triclinic ordered InP0.5As0.5 (P1), substitutional tin impurity at the indium site (site 2 of 6), site fraction 1/12 | PBEsol | computed gap between the highest occupied and lowest unoccupied levels: 0.000 eV